First-principles data

[r²SCAN] cubic nickel monoaluminide (NiAl) in #221, [111] tensile test at a constant confining pressure of 4 GPa, other stresses relaxed, stress and strain measured from the hydrostatically compressed state (remark: past the first instability in r2SCAN): shortest Ni-Al distance (among the unstrained crystal's neighbours, at the highest stress) = 2.43 Å, longest Ni-Al distance (among the unstrained crystal's neighbours, at the highest stress) = 3.07 Å, shortest Ni-Ni distance (among the unstrained crystal's neighbours, at the highest stress) = 3.01 Å, longest Ni-Ni distance (among the unstrained crystal's neighbours, at the highest stress) = 3.01 Å, shortest Al-Al distance (among the unstrained crystal's neighbours, at the highest stress) = 3.01 Å, longest Al-Al distance (among the unstrained crystal's neighbours, at the highest stress) = 3.01 Å